DFT results

## Im-3m Fe(100) on an I4/mmm Ba3In2O6(001) substrate
r²SCAN+rVV10 with HSE06 band edges results
remark: this method failed a lab check: a barrier's change between two metals on one substrate
barrier height Φ_Bn: -0.37 eV
barrier height Φ_Bp: 2.49 eV

## P63cm GdInO3(10-10) on F-43m GaN(100)
r²SCAN+rVV10 results
interfacial work of separation: 3.06 J m-2
shortest interatomic distance across the interface: 1.80 angstrom
interfacial dipole energy: -0.25 eV

## NbMnGe/AlN(0001)
r²SCAN with HSE06 band edges results
remark: this method failed its lab check
barrier height Φ_Bn: 2.65 eV
barrier height Φ_Bp: 2.96 eV

## Fm-3m Ca(110)/I-42d AgGaTe2(101)
r²SCAN+rVV10 results
shortest interatomic distance across the interface: 2.79 angstrom
interfacial dipole energy: -1.35 eV

## Pnma PtSi(011)/R-3 CaPtF6(01-12)
r²SCAN+rVV10 results
shortest interatomic distance across the interface: 1.58 angstrom
interfacial dipole energy: -1.27 eV

## P21/c HfO2(11-1)/Fm-3m ZrN(100)
r²SCAN+rVV10 results
remark: carriers leaked into the film; this method missed its lab check
out-of-plane high-frequency dielectric constant of the film: 4.52

## bilayer with In2Se3-tet on top of MgPSe3
r²SCAN+rVV10 with HSE06 band edges results
conduction band discontinuity ΔE_c (positive if higher in the top layer): -0.433 eV

## Bi(0001) on Pb-terminated PbTiO3(100) (tetragonal perovskite type)
r²SCAN+rVV10 with HSE06 band edges results
barrier height Φ_Bn: 1.97 eV